With OFR2, we obtain for Ti2ZrNi (P4/mmm) a V/N of 16.3 Å3/atom.

Calculations on Al4PAs2Sb (I-42m) (+1% uniaxial strain along [100]) with DFT-PBEsol yield a V/N of 23.8 Å3/atom.

Calculations on NbPtPd4 (P2/m) with DFT-PBEsol yield a V/N of 15.0 Å3/atom.

Calculations on Cd3S2Se (Immm) (external pressure of 0.5 GPa) with DFT-PBEsol yield a V/N of 20.4 Å3/atom.

Calculations on ordered Mg0.5Cd0.5Se (P-4m2) with PET-OMat-S (machine-learned potential) yield a V/N of 28.4 Å3/atom.

Calculations on Ta5W (P4/mmm) with hybrid DFT (HSE06) yield a V/N of 17.7 Å3/atom.

With OFR2, we obtain for AgBSe2 (I-42d) a V/N of 18.9 Å3/atom.

Calculations on Ru3Rh (Pmm2) with BLYP yield a V/N of 14.6 Å3/atom.

Calculations on Ba3Sb2O8 (R-3m) (+1.2% equibiaxial strain in (0001)) with PBEsol+D3 yield a V/N of 17.2 Å3/atom.

With DFT (r2SCAN), we obtain for Ti2Ru3IrAl2 (I-4m2) a V/N of 13.9 Å3/atom.

Calculations on CaAuCuSi2 (I-4m2) with SOGGA11 yield a V/N of 18.4 Å3/atom.

With GFN1-xTB (tight binding), we obtain for GeSi2 (Imm2) a V/N of 22.7 Å3/atom.

Calculations on Mg3SnTe4 (I-42m) with DFT (LDA) yield a V/N of 35.6 Å3/atom.

Calculations on chalcopyrite-type zinc silicon phosphide (under uniaxial strain of -3% in the [110] direction) with DFT (r2SCAN) yield a V/N of 18.6 Å3/atom.

Calculations on RuW3O8 (Immm) with DFT (r2SCAN) yield a V/N of 11.0 Å3/atom.

Calculations on Hg3ZnSe3Te (R3m) with PET-OMAD-S (machine-learned potential) yield a V/N of 28.4 Å3/atom.

With HSE12s, we obtain for sodium lanthanum titanate (NaLaTi2O6) (R3) (remark: doubtful) a V/N of 11.3 Å3/atom.

With hybrid DFT (HSE06), we obtain for Ta8SiC3 (P-3m1) a V/N of 14.7 Å3/atom.

With DFT (LDA), we obtain for PdB (Cmcm) a V/N of 10.0 Å3/atom.

With r2SCAN+D3(BJ)-ATM, we obtain for MgY3Ga2 (P4/mmm) a V/N of 23.8 Å3/atom.

Calculations on Al6PAs5 (P-4m2) with GFN1-xTB (tight binding) yield a V/N of 21.6 Å3/atom.

Calculations on Mg2LaPd2 (Fmmm) with DFT (r2SCAN) yield a V/N of 21.5 Å3/atom.

Calculations on MgCd4S2Te3 (R3m) with DFT-PBEsol yield a V/N of 29.9 Å3/atom.

With MS0, we obtain for HfNb2TaN4 (P3m1) a V/N of 10.7 Å3/atom.